Computed values

crystal & symmetry & case & functional & remark & result \\
\hline
cobalt & - & (001) thin film, approximately 10 Å thick, with Pt on the outermost Co sites & PBEsol & - & work function 5.5 eV \\
In4Se3S & Cm & sheet, 1 layer & PBE+D3(BJ) & - & hole effective mass m$_{h}$* harmonically averaged over directions 3.671 m₀ \\
SnSTe & P3m1, #156 & atomically thin sheet, layer count 1 & r2SCAN & - & density of states within about 0.2 eV of the Fermi energy 0.299 states/eV per atom \\
MnFe$_{6}$(100) surface & C2/m, #12 & 13.1 Å thick film & r2SCAN & doubtful: it includes the strain energy of another functional's geometry & specific surface energy 2.6 J/m2 \\
Mo$_{3}$CrN$_{4}$(11$\bar{2}$0) surface & P$\bar{6}$m2, #187 & 4.2 Å thick film & LDA & doubtful & work function 4.6 eV \\
ordered GaTe$_{0.5}$S$_{0.5}$ & - & atomically thin sheet & LDA & doubtful & E$_{vac}$ − E$_{CBM}$ 4.6 eV \\
ordered WS$_{1.5}$Te$_{0.5}$ & P3m1, #156 & neutral V$_{S}$ (site 3 of 3), supercell size: 24 atoms & PBE & doubtful & total magnetization of the cell 0.115 μB; maximum local spin moment 0.040 μB \\
InScO3 & C2/m & (001) surface, 19.7 Å film & PBEsol & - & average distance from each atom to its closest neighbor 2.069 Å; film thickness measured between the outermost atomic centers 17.52 Å; min. internuclear distance 1.982 Å \\